Simulation summary

r2SCAN run on amorphous In-Ga-Zn oxide (In:Ga:Zn = 5:1:6), Zn atom (bonded to 4 O; 3.12 Å from the defect) at interstitial H (charge -1; as H on metal; nearest metals Zn at 1.7 Å, Zn at 1.9 Å, In at 2.3 Å, Zn at 2.5 Å and Zn at 3.1 Å) (remark: not checked against measurements; a learned potential made the glass; usually not the lowest form at this charge; includes a lasting rearrangement of the glass; without the cell's charged background, about 0.2 eV higher per unit of positive charge; with the core hole its sign may differ) finished: Zn 1s binding energy shift without final-state effects, relative to the Zn average in the defect-free film = -0.15 eV, defect-induced initial-state shift in the Zn 1s binding energy of the same atom = -0.07 eV
r2SCAN run on amorphous In-Ga-Zn oxide (In:Ga:Zn = 2:1:2), Zn atom (bonded to 4 O; 3.45 Å from the defect) at interstitial H (charge -1; as a hydroxyl; nearest metals Zn at 2.6 Å, In at 2.6 Å, In at 2.9 Å, In at 2.9 Å and In at 3.0 Å) (remark: not checked against measurements; a learned potential made the glass; it may ionize in a larger cell; metals trap two of the electrons, and in HSE06 such forms are almost never as stable as charge +1; without the cell's charged background, about 0.2 eV higher per unit of positive charge; with the core hole its sign may differ) finished: Zn 1s binding energy shift without final-state effects, relative to the Zn average in the defect-free film = 0.04 eV, defect-induced initial-state shift in the Zn 1s binding energy of the same atom = -0.03 eV
r2SCAN run on amorphous indium zinc oxide with an atomic In:Zn ratio of 1:3, Zn atom (bonded to 3 O and 1 H; to 4 O without the defect; 1.68 Å from the defect) at an O vacancy with one H 3.7 Å away (charge -1; as H on metal; the missing O was bonded to 4 Zn; the metals nearest to the vacant site are Zn at 1.3 Å, Zn at 1.7 Å, Zn at 1.7 Å, Zn at 2.8 Å and In at 3.3 Å) (remark: not checked against measurements; a learned potential made the glass; it may ionize in a larger cell; metals trap two of the electrons, and in HSE06 such forms are almost never as stable as charge +1; includes a lasting rearrangement of the glass; without the cell's charged background, about 0.2 eV higher per unit of positive charge; with the core hole its sign may differ) finished: Zn 1s binding energy shift without final-state effects, relative to the Zn average in the defect-free film = 0.21 eV, defect-induced initial-state shift in the Zn 1s binding energy of the same atom = 0.35 eV
r2SCAN run on amorphous Ga-Zn oxide (Ga:Zn = 1:5), Zn atom (bonded to 4 O; 3.01 Å from the defect) at an O vacancy (charge +2; the missing O was bonded to 1 Ga and 3 Zn; nearest metals Zn at 2.0 Å, Zn at 2.4 Å, Zn at 2.6 Å, Ga at 2.6 Å and Zn at 3.0 Å) (remark: not checked against measurements; a learned potential made the glass; without the cell's charged background, about 0.2 eV higher per unit of positive charge; with the core hole its sign may differ) finished: Zn 1s binding energy shift without final-state effects, relative to the Zn average in the defect-free film = -0.03 eV, defect-induced initial-state shift in the Zn 1s binding energy of the same atom = 0.06 eV
r2SCAN run on amorphous gallium zinc oxide with an atomic Ga:Zn ratio of 1:2, Zn atom (bonded to 4 O; 3.63 Å from the defect) at interstitial H (charge -1; as H on metal; nearest metals Ga at 1.6 Å, Ga at 2.4 Å, Zn at 3.0 Å, Zn at 3.2 Å and Zn at 3.3 Å) (remark: not checked against measurements; a learned potential made the glass; usually not the lowest form at this charge; includes a lasting rearrangement of the glass; without the cell's charged background, about 0.2 eV higher per unit of positive charge; with the core hole its sign may differ) finished: Zn 1s binding energy shift without final-state effects, relative to the Zn average in the defect-free film = -0.02 eV, defect-induced initial-state shift in the Zn 1s binding energy of the same atom = 0.05 eV
r2SCAN run on amorphous indium zinc oxide with an atomic In:Zn ratio of 1:2, Zn atom (bonded to 4 O; 3.62 Å from the defect) at an O vacancy holding two H (charge +2; as one H on metal and a hydroxyl; the missing O was bonded to 2 In and 1 Zn; nearest metals Zn at 1.9 Å, In at 2.0 Å, In at 2.0 Å, In at 3.2 Å and Zn at 3.9 Å) (remark: not checked against measurements; a learned potential made the glass; without the cell's charged background, about 0.2 eV higher per unit of positive charge; with the core hole its sign may differ) finished: Zn 1s binding energy shift without final-state effects, relative to the Zn average in the defect-free film = 0.03 eV, defect-induced initial-state shift in the Zn 1s binding energy of the same atom = -0.06 eV
r2SCAN run on amorphous multicomponent oxide with In, Ga and Zn cations in a mole ratio of 1:1:4, Zn atom (bonded to 4 O; 3.73 Å from the defect) at an O vacancy with one H 4.2 Å away (charge -1; as H on metal; the missing O was bonded to 4 Zn; the metals nearest to the vacant site are Zn at 1.5 Å, Zn at 1.7 Å, In at 2.1 Å, Zn at 2.7 Å and Zn at 3.3 Å) (remark: not checked against measurements; a learned potential made the glass; it may ionize in a larger cell; metals trap two of the electrons, and in HSE06 such forms are almost never as stable as charge +1; without the cell's charged background, about 0.2 eV higher per unit of positive charge; with the core hole its sign may differ) finished: Zn 1s binding energy shift without final-state effects, relative to the Zn average in the defect-free film = -0.08 eV, defect-induced initial-state shift in the Zn 1s binding energy of the same atom = 0.12 eV
r2SCAN run on amorphous InGaZnO4, Zn atom (with a share of the trapped electrons; neighbours O at 1.94, 2.02 and 2.11 Å; nearest metal Ga at 2.58 Å; 1.56 Å from the defect) at an O vacancy with one H 2.3 Å away (charge -1; as H on metal; the missing O was bonded to 1 In and 2 Ga; the metals nearest to the vacant site are Ga at 1.5 Å, Zn at 1.6 Å, Zn at 2.3 Å, Ga at 2.5 Å and Ga at 3.0 Å) (remark: not checked against measurements; a learned potential made the glass; metals trap two of the electrons, and in HSE06 such forms are almost never as stable as charge +1; without the cell's charged background, about 0.2 eV higher per unit of positive charge; with the core hole its sign may differ) finished: Zn 1s binding energy shift without final-state effects, relative to the Zn average in the defect-free film = 0.49 eV, defect-induced initial-state shift in the Zn 1s binding energy of the same atom = 0.65 eV
r2SCAN run on amorphous In-Zn oxide (In:Zn = 1:5), Zn atom (bonded to 4 O; to 5 O without the defect; 2.95 Å from the defect) at interstitial H (charge -1; as H on metal; nearest metals Zn at 1.7 Å, In at 1.9 Å, In at 2.8 Å, Zn at 2.8 Å and Zn at 2.9 Å) (remark: not checked against measurements; a learned potential made the glass; usually not the lowest form at this charge; without the cell's charged background, about 0.2 eV higher per unit of positive charge; with the core hole its sign may differ) finished: Zn 1s binding energy shift without final-state effects, relative to the Zn average in the defect-free film = -0.54 eV, defect-induced initial-state shift in the Zn 1s binding energy of the same atom = -0.06 eV
r2SCAN run on amorphous gallium zinc oxide with an atomic Ga:Zn ratio of 1:1, Zn atom (bonded to 4 O; 3.28 Å from the defect) at an O vacancy (charge 0; the missing O was bonded to 2 Ga and 1 Zn; nearest metals Ga at 1.4 Å, Zn at 1.8 Å, Ga at 2.0 Å, Zn at 3.1 Å and Zn at 3.2 Å) (remark: not checked against measurements; a learned potential made the glass; with the core hole its sign may differ) finished: Zn 1s binding energy shift without final-state effects, relative to the Zn average in the defect-free film = 0.83 eV, defect-induced initial-state shift in the Zn 1s binding energy of the same atom = 0.44 eV
r2SCAN run on amorphous In-Ga-Zn oxide (In:Ga:Zn = 2:1:3), Zn atom (bonded to 4 O; 1.77 Å from the defect) at an O vacancy (charge +2; the missing O was bonded to 2 In and 2 Zn; nearest metals Zn at 1.8 Å, In at 2.6 Å, Zn at 2.6 Å, In at 2.7 Å and In at 3.4 Å) (remark: not checked against measurements; a learned potential made the glass; includes a lasting rearrangement of the glass; without the cell's charged background, about 0.2 eV higher per unit of positive charge; with the core hole its sign may differ) finished: Zn 1s binding energy shift without final-state effects, relative to the Zn average in the defect-free film = 0.23 eV, defect-induced initial-state shift in the Zn 1s binding energy of the same atom = 0.03 eV
r2SCAN run on amorphous multicomponent oxide with In, Ga and Zn cations in a mole ratio of 1:1:2, Zn atom (bonded to 4 O; 3.94 Å from the defect) at an O vacancy (charge 0; the missing O was bonded to 2 In and 1 Ga; nearest metals Ga at 1.5 Å, In at 1.7 Å, In at 2.2 Å, Ga at 3.3 Å and Ga at 3.5 Å) (remark: not checked against measurements; a learned potential made the glass; with the core hole its sign may differ) finished: Zn 1s binding energy shift without final-state effects, relative to the Zn average in the defect-free film = 0.06 eV, defect-induced initial-state shift in the Zn 1s binding energy of the same atom = 0.06 eV
r2SCAN run on amorphous multicomponent oxide with In, Ga and Zn cations in a mole ratio of 1:3:6, Zn atom (bonded to 5 O; 3.90 Å from the defect) at an O vacancy (charge 0; the missing O was bonded to 2 Ga and 1 Zn; nearest metals Ga at 1.0 Å, Ga at 2.0 Å, Zn at 2.4 Å, Zn at 3.1 Å and Zn at 3.6 Å) (remark: not checked against measurements; a learned potential made the glass; with the core hole its sign may differ) finished: Zn 1s binding energy shift without final-state effects, relative to the Zn average in the defect-free film = 0.10 eV, defect-induced initial-state shift in the Zn 1s binding energy of the same atom = -0.07 eV